First-principles data

Q: What does DFT (PBEsol) give for V(In)⁰ in SrInBi₂ (P4/mmm, No. 123) (vs. pure elements, 32 atoms/cell) (remark: doubtful)?
A: The E_f is 0.38 eV.

Q: What does HISS give for Re substituting for Ag in AgNCO (P21/m) (1 in 8)?
A: The computed widest band gap in the vicinity of the Fermi level is 2.344 eV, the computed E_LUMO − E_HOMO is 2.344 eV and the net spin magnetization integrated over the cell is 4 Bohr magnetons.

Q: What does DFT (PBEsol) give for the (110) B1 CeN surface (thickness t = 5.3 Å) (remark: doubtful: two programs disagree under PBEsol)?
A: The mean density of states in a window of roughly ±0.2 eV centred on EF is 2.741 states/eV per atom.

Task: estimate the r2SCAN+D3(BJ)-ATM result for Br(O) (site 2 of 5) in Li₄MoO₅ (P-1, No. 2) (on 1 of 20 sublattice sites).
Answer: substitutional energy 3.56 eV

Q: What does MACE-MPA-0 (machine-learned potential) give for Mg₂Ir₂Si (P4/mbm, No. 127)?
A: The cell volume per atom is 16.3 Å^3/atom.

Task: estimate the hybrid DFT (HSE06) result for Mg(Sb) in Li₃SbS₃ (R-3, No. 148) (on 1 of 4 sublattice sites).
Answer: computed widest band gap in the vicinity of the Fermi level 2.083 eV, computed E_LUMO − E_HOMO 0.449 eV, net spin magnetization integrated over the cell 0.981 Bohr magnetons and largest on-site spin moment 0.153 Bohr magnetons

Task: estimate the v2-sregTM result for CaCu₆Si₂ (P4/mmm, No. 123).
Answer: mean density of states in a window of roughly ±0.4 eV centred on EF 0.298 states/eV per atom

Task: estimate the r2SCAN+rVV10 result for S substituting for O in ZrPbO4 (C2/c) (1 in 16).
Answer: computed widest band gap in the vicinity of the Fermi level 1.671 eV and computed E_LUMO − E_HOMO 1.671 eV

Task: estimate the PET-MAD-S 1.6+D3(BJ) (machine-learned potential) result for GaAl₄BP₆ (Cm, No. 8).
Answer: cell volume per atom 18.7 Å^3/atom

Q: What does DFT (r2SCAN) give for the (10-10) Ca₃CuIn₃Si₂ surface (P-62m, No. 189) (thickness t = 6.2 Å)?
A: The surface formation energy is 1.02 J/m^2.

Task: estimate the DFT (PBEsol) result for a neutral Cs vacancy in CsNa2CuO2 (I4/mmm) (30-atom cell, from the pure elements).
Answer: E_f 1.28 eV

Q: What does optPBE-vdW give for V(Ba)⁰ in Ba₃Bi₄O₁₂ (Im-3, No. 204) (38 atoms/cell)?
A: The mean density of states in a window of roughly ±0.4 eV centred on EF is 0.151 states/eV per atom.